Simulation summary

Task: estimate the r2SCAN result for trigonal HfNa$_2$F$_6$ (P$\bar{3}$1m, no. 162).
Answer: static relative permittivity 6

Task: estimate the HSE06 result for orthorhombic Sn$_2$Si$_2$CGe$_3$ (Amm2, no. 38) (under 4 GPa).
Answer: volume per atom 20 Å³ per atom

Task: estimate the PBEsol result for trigonal Cu2SrBaP2 (P-3m1, trigonal) (remark: without LO-TO splitting).
Answer: highest Γ-point phonon frequency 262 cm⁻¹

Task: estimate the PBEsol result for tetragonal Li2RbPS4 (I-42m, no. 121).
Answer: hole effective mass (harmonic mean over directions) 1.951 m_e, isotropic shear modulus μ (Hill approximation) 15.32 GPa, Young's modulus (Voigt–Reuss–Hill average) 39.38 GPa, C$_{11}$ 56.30 GPa and C$_{12}$ 29.97 GPa

Task: estimate the LDA result for B1 ScS.
Answer: density of states N(E) averaged over approximately E$_F$ ± 0.4 eV 0.484 states/eV per atom

Q: What does mBEEF give for tetragonal Hg$_4$ZnS$_4$Te (I$\bar{4}$, no. 82)?
A: The calculated electronic band gap is 0.2 eV.

Q: What does HSE06 give for CaVO2H (P4/mmm) (remark: not the ground state; doubtful; without LO-TO splitting)?
A: The highest Γ-point phonon frequency is 1690 cm⁻¹.

Q: What does PBEsol give for hexagonal ordered Mg$_{0.75}$Zn$_{0.25}$O (P$\bar{6}$m2, no. 187) (under 1.5 GPa)?
A: The volume per atom is 11 Å³ per atom.